Simulation summary

PET-OMat-S (machine-learned potential) gives Li substituting for Nb (LiNb) in trigonal NbS (niobium(II) sulfide) in P3m1 (on 1 of 18 sublattice sites) a substitutional energy of -0.85 eV.
SevenNet-l3i5 (machine-learned potential) predicts that hexagonal Co-Ni-Cu compound CoNiCu2 in P-6m2 has an elastic constant C44 of 44.80 GPa and a Poisson's ratio (Hill) of 0.356.